DFT results

With PBE, we obtain for Cd3Mg2O6Zn in C2/m (remark: doubtful) a hole mass (harmonic mean over directions) of 0.881 m_e.

With PBE, we obtain for a neutral Si vacancy in Ge3Si3N8 in P-6 (28-atom cell) (remark: doubtful: the moment doesn't fit the electron count, so bands are partly filled on this k-mesh) a net spin moment of the cell of 2.496 μB and a largest spin moment on one atom of 0.642 μB.

With Stillinger-Weber (force field), we obtain for Hg2SeTe in P3m1 a volume of 30.8 Å³/atom.

Calculations on Rh in P63/mmc with PBEsol yield a lattice constant a of 2.676 Å and a lattice constant c of 8.727 Å.

With PBEsol, we obtain for the Cu3Ni (111) surface in Pm-3m (8.2 Å film) a surface energy of 1.80 J/m2.

Calculations on the (100) surface of AgCoAl in I4mm (5.8 Å film) with PBE (remark: doubtful: it includes the strain energy of another functional's geometry) yield a surface energy of 1.65 J/m2.

Calculations on a sheet of TaS2 in R-3m (3 layers) with optB88-vdW (remark: doubtful: it includes the strain energy of another functional's geometry) yield a cleavage energy of 0.39 J/m2.

With r2SCAN, we obtain for MoSe8W3 in Pm (remark: doubtful: it includes the strain energy of another functional's geometry) a formation energy of -0.54 eV/atom.